compound & symmetry & system & functional & remark & result \\
\hline
PdAu$_{3}$In$_{2}$ & C2/m & (100) slab, 11.9 Å film & LDA & - & density of electronic states g(E) within roughly 0.2 eV on either side of the Fermi level 0.320 states/eV per atom \\
Ir$_{3}$Rh$_{5}$ & P4/mmm & (110) slab, 7.6 Å film & r2SCAN & - & density of electronic states g(E) within roughly 0.2 eV on either side of the Fermi level 1.705 states/eV per atom \\
Ge$_{9}$C & R3m & - & HSE06 & - & density of electronic states g(E) within roughly 0.2 eV on either side of the Fermi level 0.053 states/eV per atom \\
BaCa & P4/nmm & - & WC & - & density of electronic states g(E) within roughly 0.2 eV on either side of the Fermi level 1.218 states/eV per atom; mean Fermi velocity ⟨v$_{F}$⟩ 2.127 10⁵ m/s \\
BaCuSi & P$\bar{6}$m2 & (11$\bar{2}$0) slab, 12.3 Å film & r2SCAN & - & density of electronic states g(E) within roughly 0.2 eV on either side of the Fermi level 0.829 states/eV per atom \\
Fe$_{2}$CoPt$_{3}$ & - & (010) thin film, about 11 Å thick ({110} on the underlying tetragonal axes), with Ru for the outermost Fe & r2SCAN & - & density of electronic states g(E) within roughly 0.2 eV on either side of the Fermi level 0.676 states/eV per atom; near-E$_{F}$ spin polarization -46.30 %; maximum atom-resolved spin moment 3.381 Bohr magnetons \\
Sc2CoGa & - & (110) film, about 9 Å thick, with Ru for the outermost Ga & PBEsol & - & density of electronic states g(E) within roughly 0.2 eV on either side of the Fermi level 1.000 states/eV per atom; near-E$_{F}$ spin polarization -1.44 % \\
Sc3Ir2Cu & Cmmm & (100) surface, 9.1 Å film & vdW-DF3-opt2 & - & density of electronic states g(E) within roughly 0.2 eV on either side of the Fermi level 0.585 states/eV per atom \\
FeAuZn & P4/nmm & - & HSE12s & - & density of electronic states g(E) within roughly 0.2 eV on either side of the Fermi level 0.308 states/eV per atom; near-E$_{F}$ spin polarization -27.75 %; maximum atom-resolved spin moment 3.251 Bohr magnetons \\
ThSi2-type YSi$_{2}$ & I4$_{1}$/amd & (110) slab, 8.3 Å film & r2SCAN+SOC & - & density of electronic states g(E) within roughly 0.2 eV on either side of the Fermi level 0.408 states/eV per atom \\
Sc$_{3}$RhCu$_{2}$ & - & (10$\bar{1}$0) thin film, about 8 Å thick ({211} on the underlying cubic axes) & r2SCAN & - & density of electronic states g(E) within roughly 0.2 eV on either side of the Fermi level 0.787 states/eV per atom \\
Nb2Pt & I4/mcm & (101) surface, 12.0 Å film & HISS & - & density of electronic states g(E) within roughly 0.2 eV on either side of the Fermi level 0.731 states/eV per atom \\
Co$_{2}$Fe & I4/mcm & - & HSE06 & - & density of electronic states g(E) within roughly 0.2 eV on either side of the Fermi level 0.325 states/eV per atom; near-E$_{F}$ spin polarization -40.66 %; maximum atom-resolved spin moment 2.913 Bohr magnetons \\
Ag$_{2}$CrO$_{2}$ & - & (10$\bar{1}$0) thin film, about 10 Å thick, with Cu for the outermost Ag & r2SCAN & - & density of electronic states g(E) within roughly 0.2 eV on either side of the Fermi level 0.240 states/eV per atom; near-E$_{F}$ spin polarization 79.53 %; maximum atom-resolved spin moment 2.513 Bohr magnetons \\
MgSc2Au2 & P4/mbm & (100) surface, 11.5 Å film & r2SCAN+D3(BJ) & doubtful: the cells may differ in a second way, such as a distortion that only some of them made, so their differences needn't come from the stated change & density of electronic states g(E) within roughly 0.2 eV on either side of the Fermi level 0.703 states/eV per atom \\
MgV$_{4}$GaC$_{2}$ & P$\bar{6}$m2 & (11$\bar{2}$0) slab, 5.8 Å film & HSEsol & - & density of electronic states g(E) within roughly 0.2 eV on either side of the Fermi level 0.382 states/eV per atom \\
LaAg$_{3}$Zn$_{2}$ & P6$_{3}$/mmc & (10$\bar{1}$0) slab, 3.9 Å film & PBEsol & - & density of electronic states g(E) within roughly 0.2 eV on either side of the Fermi level 0.619 states/eV per atom \\
Sc$_{3}$Ru$_{2}$Co & P4/mmm & (110) slab, 8.9 Å film & r2SCAN & - & density of electronic states g(E) within roughly 0.2 eV on either side of the Fermi level 0.916 states/eV per atom \\
Co$_{3}$CuAl$_{4}$ & P4/mmm & (110) slab, 6.0 Å film & HSE06 & - & density of electronic states g(E) within roughly 0.2 eV on either side of the Fermi level 0.411 states/eV per atom \\
TiV5 & - & (110) film, about 14 Å thick ({211} on the underlying cubic axes) & BEEF-vdW & - & density of electronic states g(E) within roughly 0.2 eV on either side of the Fermi level 1.511 states/eV per atom \\
Ta$_{2}$Rh$_{3}$ & Fdd2 & (010) slab, 13.1 Å film & OFR2 & - & density of electronic states g(E) within roughly 0.2 eV on either side of the Fermi level 0.891 states/eV per atom \\
La2IrRhB2N2 & P-4m2 & - & MGGAC & - & density of electronic states g(E) within roughly 0.2 eV on either side of the Fermi level 0.198 states/eV per atom \\
Nb2RhCo2 & P4/mbm & (100) surface, 13.5 Å film & rev-vdW-DF2 & - & density of electronic states g(E) within roughly 0.2 eV on either side of the Fermi level 0.969 states/eV per atom \\
MnCo4 & I4/m & - & LDA & - & density of electronic states g(E) within roughly 0.2 eV on either side of the Fermi level 1.964 states/eV per atom; near-E$_{F}$ spin polarization -0.11 %; maximum atom-resolved spin moment 2.178 Bohr magnetons \\